Computed values

Within r2SCAN, Y2Ni4CuGa3 (P-4m2) is found to have a number of electrons in occupied 4d states per Y atom of 2.1, a normalized first moment of the occupied Y 4d projected density of states about E_F of -2.63 eV, a number of electrons in occupied 3d states per Ni atom of 8.9, a normalized first moment of the occupied Ni 3d projected density of states about E_F of -1.98 eV, a number of electrons in occupied 3d states per Cu atom of 9.7 and a normalized first moment of the occupied Cu 3d projected density of states about E_F of -3.22 eV.